DFT results

When ScAsS [Pnma] is calculated with r2SCAN, the shear modulus of elasticity is 62 GPa and the E-modulus is 152 GPa.
When ordered CdSnAs1.5P0.5 [C2, #5] is calculated with r2SCAN+rVV10, the shear modulus of elasticity is 27 GPa and the E-modulus is 70 GPa.
We ran r2SCAN on DyZnGa [P6_3/mmc, #194] and found that its shear modulus of elasticity is 63 GPa and its E-modulus is 151 GPa.
We ran r2SCAN on MgPd6Sn [P4/mmm, #123] and found that its shear modulus of elasticity is 42 GPa and its E-modulus is 116 GPa.
We ran r2SCAN on Hf4CuN2 [Cmcm, #63] and found that its shear modulus of elasticity is 120 GPa and its E-modulus is 300 GPa.
We ran r2SCAN+rVV10 on Ag8CrSb7S8 [P1, #1] and found that its shear modulus of elasticity is 11 GPa and its E-modulus is 29 GPa.
When Pb3TiO5 [Pmmn, #59] is calculated with r2SCAN, the shear modulus of elasticity is 23 GPa and the E-modulus is 59 GPa.
When Pd2Cu2H [P4/mmm, #123] is calculated with r2SCAN, the shear modulus of elasticity is 59 GPa and the E-modulus is 159 GPa.
When HfSnO4 [P2/c] is calculated with r2SCAN, the shear modulus of elasticity is 88 GPa and the E-modulus is 230 GPa.
When rock-salt scandium bismuthide [Fm-3m, #225] is calculated with r2SCAN+rVV10, the shear modulus of elasticity is 38 GPa and the E-modulus is 95 GPa.
We ran r2SCAN on Ca2In [Pnma, #62] and found that its shear modulus of elasticity is 18 GPa and its E-modulus is 45 GPa.
When Y4Te3 [Cmmm, #65] is calculated with r2SCAN, the shear modulus of elasticity is 28 GPa and the E-modulus is 72 GPa.